DFT results

PBEsol gives Cd2LaRh intermetallic in Cmcm, No. 63 (ε_[010] = +2%, uniaxial) a density of states within about 0.2 eV of the Fermi energy of 0.550 states/eV per atom, an E_strained − E_unstrained of 2.793 meV/atom and a stress along the uniaxial loading direction (positive for tension) of 2.096 GPa. HSE06 predicts that nickel gold antimonide (Ni5Au2Sb) in I4/mmm, No. 139 (constrained to the Ni5Mn2Sb lattice) has a density of states within about 0.2 eV of the Fermi energy of 0.413 states/eV per atom.